Simulation summary

triclinic calcium cobalt iron oxide (Ca$_2$Co$_3$Fe$_2$O$_{10}$) (space group P1, No. 1) | PBE+U (remark: the magnetic order is undecided) | magnetization M 0.0 Bohr magnetons per atom
Na5Tl3Fe2O10 (space group C2/m) | r²SCAN+U (remark: the magnetic order is undecided) | maximum on-site magnetic moment 3.99 μB | net magnetization 0.47 T | FM stabilisation energy against the most favourable competing order 0.0 meV per magnetic atom
tetragonal silver barium fluoride (AgBa$_2$F$_6$) (space group I4/mmm, No. 139) | r2SCAN (remark: the magnetic order is undecided) | maximum on-site magnetic moment 0.56 μB | net magnetization 0.08 T | magnitude of the spin polarization at the Fermi level 98 % | FM stabilisation energy against the most favourable competing order 0.0 meV per magnetic atom
tetragonal rubidium iron copper arsenide (RbFeCuAs$_2$) (space group I$\bar{4}$m2, No. 119) | r2SCAN | maximum on-site magnetic moment 2.86 μB | net magnetization 0.00 T | magnitude of the spin polarization at the Fermi level 0.0 % | FM stabilisation energy against the most favourable competing order -229 meV per magnetic atom
triclinic cesium iron oxide (CsFeO$_3$) (space group P$\bar{1}$, No. 2) | r²SCAN+U | volume per atom 17 Å³/atom
AgTaCl7 (space group P-1) | r²SCAN+rVV10 | maximum on-site magnetic moment 0.37 μB | FM stabilisation energy against the most favourable competing order -4 meV per magnetic atom
monoclinic sodium gadolinium chloride (Na$_3$GdCl$_6$) (space group P2$_1$/c, No. 14) | r²SCAN+rVV10 | computed E$_g$^dir 4.39 eV
cubic Li-Co-Be compound LiCoBe$_4$ (space group F$\bar{4}$3m, No. 216), spin-restricted | r2SCAN | computed bandgap 0.0 eV